{"compound": "bare Ru(0001) surface", "system": "C atom (in CH3Al; bonded to 3 H and Al) of reacted AlMe3 (split into CH3Al (on Ru) and 2 × CH3 (on Ru)), coverage 0.99 × 10¹⁴ cm⁻²", "method": "PBEsol ΔSCF on r²SCAN+rVV10 geometries", "remark": "not checked against measurements; other products may be lower", "chemical shift of the carbon 1s binding energy relative to carbon bound to 3 H and Al in vapour-phase trimethylaluminium, after adding the work function that the surface has before adsorption [eV]": -0.77}
{"compound": "bare NiSi(010), in the setting Pnma, whose b is the shortest axis", "system": "C atom (in C4F6, which has no bond to the surface; bonded to 2 F and 2 C; one of 2 alike) of reacted octafluorocyclobutane (split into C4F6 (with no bond to the surface) and 2 × F (on Si)), coverage 0.89 per nm²", "method": "r²SCAN ΔSCF on r²SCAN+rVV10 geometries", "remark": "not checked against measurements; the thin slab distorts; the surface is metastable, as it has a lower form; other products may be lower; a charge-transfer final state, so the main line may lie higher", "core-level C 1s binding-energy shift (relative to C bonded to 2 F and 2 C in gaseous C4F8, after adding the adsorbate-free surface's work function) [eV]": -1.85, "final-state (screening) part of the C 1s shift (relative to C bonded to 2 F and 2 C in gaseous C4F8, after adding the adsorbate-free surface's work function) [eV]": -1.73}
{"compound": "bare Ir(111)", "system": "C atom (bonded to 3 H and Al) of intact adsorbed AlMe2Cl, coverage 0.98 per nm²", "method": "r²SCAN ΔSCF on r²SCAN+rVV10 geometries", "remark": "not checked against measurements; partly dissociated, with a bond stretched by over 18%", "ΔBE(C 1s) vs. C bonded to 3 H and Al in AlMe2Cl(g) (adsorbate-free surface work function added) [eV]": -1.50, "initial-state part of the C 1s shift (relative to C bonded to 3 H and Al in gaseous AlMe2Cl, after adding the adsorbate-free surface's work function) [eV]": 0.42, "final-state (screening) part of the C 1s shift (relative to C bonded to 3 H and Al in gaseous AlMe2Cl, after adding the adsorbate-free surface's work function) [eV]": -1.92}
{"compound": "hydroxylated m-HfO2(-111) slab with 2.3 singly coordinated and 2.3 bridge-bonded OH groups per nm² of surface", "system": "C atom (in C12H15HfO; bonded to 3 C and Hf; one of 2 alike) of the adsorbed product of the step O-Hf(MeCp)2(OMe)* + H2O → O-Hf(MeCp)2(OH)* + MeOH (earlier: Hf(MeCp)2Me(OMe) binds at O-H and loses Me as CH4), coverage 0.76 × 10¹⁴ cm⁻²", "method": "PBEsol ΔSCF on r²SCAN+rVV10 geometries", "remark": "not checked against measurements; the product may have lower forms", "core-level C 1s binding-energy shift (relative to C bonded to 3 C and Hf in gaseous Hf(MeCp)2Me(OMe)) [eV]": -0.15}